Within PBEsol, a neutral missing nitrogen atom in rhombohedral InN2Sc [No. 166] (28-atom cell) is found to have a mean radial displacement of the defect's first coordination shell (positive outward) of 0.022 Å and a maximum change in position of a host atom of 0.123 Å. Within rev-vdW-DF2, a neutral missing titanium atom (3-fold site) in hexagonal OSSeTi2 [No. 187] (30-atom cell) is found to have a mean radial displacement of the defect's first coordination shell (positive outward) of 0.417 Å and a maximum change in position of a host atom of 0.418 Å. A neutral P vacancy (next to 1 Al and 3 In) in In2Al2P3As [Cm] (under +0.5% of biaxial strain in the (001) plane (on the ordered crystal's own axes), 48-atom cell) was studied in PBEsol, where its mean radial displacement of the defect's first coordination shell (positive outward) equals -0.216 Å and its maximum change in position of a host atom equals 0.592 Å. A neutral missing calcium atom in tetragonal Ca2Ge2Sn [No. 127] (30-atom cell) was studied in r2SCAN, where its mean radial displacement of the defect's first coordination shell (positive outward) equals -0.022 Å and its maximum change in position of a host atom equals 0.068 Å. Within r2SCAN, a neutral S vacancy (site 3 of 3) in Pb4SnS5 [Immm] (30-atom cell) is found to have a mean radial displacement of the defect's first coordination shell (positive outward) of -0.075 Å and a maximum change in position of a host atom of 0.117 Å. Within PBEsol, a neutral aluminum-on-arsenic antisite defect (next to 1 Al and 3 Ga) in trigonal Al2As2GaP [No. 156] (24-atom cell) is found to have a mean radial displacement of the defect's first coordination shell (positive outward) of 0.065 Å and a maximum change in position of a host atom of 0.148 Å. Within r2SCAN, a neutral In-on-Sc antisite (site 1 of 2) in YSc2InN4 [P2/m] (32-atom cell) is found to have a mean radial displacement of the defect's first coordination shell (positive outward) of 0.055 Å and a maximum change in position of a host atom of 0.072 Å. Within PBEsol, a neutral Si vacancy in SnSi2Ge3 [I-4m2] (under +1% of biaxial strain in the (001) plane, 54-atom cell) is found to have a mean radial displacement of the defect's first coordination shell (positive outward) of -0.296 Å and a maximum change in position of a host atom of 0.470 Å. A neutral selenium-on-tellurium antisite defect in trigonal Pt2S2SeTe [No. 156] (24-atom cell) was studied in rev-vdW-DF2, where its mean radial displacement of the defect's first coordination shell (positive outward) equals -0.027 Å and its maximum change in position of a host atom equals 0.100 Å. Within r2SCAN, a neutral P vacancy (site 3 of 4) in InAl2P3 [Pmm2] (24-atom cell) is found to have a mean radial displacement of the defect's first coordination shell (positive outward) of -0.186 Å and a maximum change in position of a host atom of 0.807 Å. Within PBE+D3(BJ), a neutral tellurium-on-selenium antisite defect (site 3 of 3) in trigonal MoSe3TeW [No. 156] (24-atom cell) is found to have a mean radial displacement of the defect's first coordination shell (positive outward) of 0.047 Å and a maximum change in position of a host atom of 0.049 Å. Within PBEsol, a neutral missing chlorine atom (next to 4 Li and 2 Na) in tetragonal Cl2LiNa [No. 123] (32-atom cell) is found to have a mean radial displacement of the defect's first coordination shell (positive outward) of 0.010 Å and a maximum change in position of a host atom of 0.332 Å.